{"formula": "Tl3AsSeS3", "sg": "#173", "xc": "r²SCAN+rVV10", "atomic volume [A^3/atom]": 29.4}
{"formula": "LuCm(PO4)2", "sg": "#119", "xc": "r2SCAN meta-GGA", "atomic volume [A^3/atom]": 12.2}
{"formula": "Mg7Zn3", "sg": "P63mc", "xc": "r2SCAN meta-GGA", "atomic volume [A^3/atom]": 20.2}
{"formula": "Sc2CrAgC", "sg": "#123", "xc": "r2SCAN meta-GGA", "atomic volume [A^3/atom]": 16.4}